First-principles data

At the DFT (PBE) level, E-phase TiNiSi ((001) plane strained biaxially by -1%) shows an electronic density of states near the Fermi level (within about 0.4 eV) of 0.547 states/eV per atom, a total energy per atom referenced to zero strain of 2.910 meV atom⁻¹ and a ⟨σ_∥⟩ (tension positive) of -3.329 GPa. According to LAK, CrTiCN [P4/mmm] (remark: not the ground state) has an electronic density of states near the Fermi level (within about 0.2 eV) of 0.214 states/eV per atom, a mean Fermi velocity ⟨v_F⟩ of 3.871 10⁵ m/s, a spin polarisation in the vicinity of the Fermi level of 43.39 % and a largest atomic spin magnetic moment of 2.445 Bohr magnetons. At the DFT (PBEsol) level, C3 Hf4 N1 [R3̄m] (+2.4% biaxial strain in (112̄0), no Poisson relaxation) shows an avg. NN distance r_NN of 2.293 Å, a shortest C–neighbor distance in the first coordination shell of 2.270 Å and a largest C–ligand distance in the first coordination shell of 2.388 Å. According to DFT (PBEsol), a sheet of TaWS2Se2 (remark: doubtful) has a vacuum work function of 5.58 eV. According to DFT (PBE), N2 Nb1 Zr1 [P4/mmm] ((110) plane strained biaxially by -2.4%) has a unit-cell edge length a of 3.164 Å, a cell length c of 4.407 Å, a ρ_calc of 7.991 g/cm³, an avg. NN distance r_NN of 2.197 Å, a shortest N–neighbor distance in the first coordination shell of 2.197 Å and a largest N–ligand distance in the first coordination shell of 2.276 Å. According to DFT (PBE), CsCl-type CsAu [Pm-3m] (+2% uniaxial strain along [110]) (remark: without LO-TO splitting) has an ω_max(Γ) of 49 cm-1. At the DFT (PBEsol) level, InAl3O6 [R3] (+1.2% biaxial strain in the (0001) plane) shows a unit-cell edge length a of 5.024 Å, a cell length c of 13.22 Å, a ρ_calc of 5.029 g/cm³, an avg. NN distance r_NN of 1.911 Å, a shortest In–neighbor distance in the first coordination shell of 2.079 Å and a largest In–ligand distance in the first coordination shell of 2.293 Å. According to HSE06@PBE, Ba1 C2 Cl2 N2 Pb1 S2 [Pm] (-1.6% axial strain in the [010] direction) has a computed direct band gap of 3.977 eV. At the DFT (PBEsol) level, C1 In1 Y3 [Pm3̄m] ((110) plane strained biaxially by +2.4%) shows a lowest q = 0 optical phonon frequency ν_opt (minus sign if imaginary) of 84.86 cm-1. According to WC, Ta2Nb3N5 [R-3m] (at 20 GPa) has an electronic density of states near the Fermi level (within about 0.2 eV) of 0.422 states/eV per atom. According to HSEsol, Cr1 O6 W1 [Pm] has a computed bandgap energy of 3.06 eV. According to r2SCAN meta-GGA, Ni3 Pd3 Rb4 S8 [C2] ((001) plane strained biaxially by +1%) has a conduction-band effective mass of 1.05 m0. According to DFT-LDA, Cd1 Mg1 O6 Sn2 [R3] (at 2.5 gigapascals) has a hole effective mass (harmonic mean over directions) of 2.051 m0. According to LDA (VWN), S2 Se2 Sn1 V1 [P3m1] has a computed bandgap energy of 0.00 eV. At the PET-OMAD-S+D3(BJ) (machine-learned potential) level, ordered In₀.₇₅Ga₀.₂₅Se [P3m1] shows a C44 of 6.16 GPa. At the DFT-LDA level, wurtzite indium nitride [P6₃mc] shows a ρ_calc of 7.080 g/cm³, an avg. NN distance r_NN of 2.139 Å, a unit-cell edge length a of 3.508 Å, a cell length c of 5.670 Å and a mean distance d_avg of the 4 nearest atoms from the N site of 2.141 Å. Experiment gives it a density of 6.88 g/cm³ (wurtzite, 300 K) and a = 3.545, c = 5.703 Å (wurtzite, 298 K). According to HSE06@PBE, Al1 Ga6 N7 [C2/m] ((100) plane strained biaxially by +0.5%) has a computed bandgap energy of 1.75 eV. According to PET-MAD-S 1.6 (machine-learned potential), As1 Ga3 Sb2 [Imm2] has a K_0 of 53 GPa. According to DFT (PBE), Cl1 Ge1 I5 Rb2 [I4mm] (at 2 gigapascals) has an average volume per atom of 36.5 A^3/atom. At the DFT (PBE) level, Co1 Si2 Ti1 Zr1 [I4̄m2] shows an electronic density of states near the Fermi level (within about 0.2 eV) of 0.869 states/eV per atom, a spin polarisation in the vicinity of the Fermi level of 39.36 % and a largest atomic spin magnetic moment of 0.752 Bohr magnetons. According to HSE06@PBE, Al1 Ga2 P3 [Imm2] has a computed bandgap energy of 2.28 eV. At the PBE0@PBE level, K1 Nb1 S2 [P6₃/mmc] shows a computed bandgap energy of 1.92 eV. According to rev-vdW-DF2, Hg1 Sb2 Sn1 Te5 [P3m1] has a computed bandgap energy of 0.00 eV. According to DFT (PBEsol), Cd2SeTe [P3m1] has an average volume per atom of 31.2 A^3/atom. At the r2SCAN+rVV10 level, Ag1 Pb1 Sn1 [Fmmm] shows an electronic density of states near the Fermi level (within about 0.2 eV) of 0.383 states/eV per atom. According to DFT-LDA, Ga1 Lu1 O3 [P6₃/mmc] has an E_f of -3.02 eV/atom. At the PBEsol+D3(BJ) level, AlB2-type MgB2 [P6/mmm] shows a lowest q = 0 optical phonon frequency ν_opt (minus sign if imaginary) of 361.4 cm-1. According to DFT (PBEsol), Co2 Ru3 Si10 [I4/mmm] has an E_f of -0.42 eV/atom. At the DFT (PBEsol) level, dititanium nitride (Ti₂N) [R3̄m] shows an electronic density of states near the Fermi level (within about 0.2 eV) of 0.785 states/eV per atom and a mean Fermi velocity ⟨v_F⟩ of 3.100 10⁵ m/s. According to PBE+U, a nanosheet of Cd1 Cl4 Mn1 (+2% in-plane uniaxial strain perpendicular to the shortest lattice vector, other dimensions fixed) (remark: doubtful) has a hole effective mass (harmonic mean over directions) of 1.134 m0. According to DFT-LDA, PbH4 [Cmcm] has an average volume per atom of 10.6 A^3/atom. At the CHGNet 0.3.0 (machine-learned potential) level, Na6S5O [P31m] (remark: doubtful: it relaxed to a cell whose proportions differ from the given one's by over 8%) shows an average volume per atom of 21.5 A^3/atom.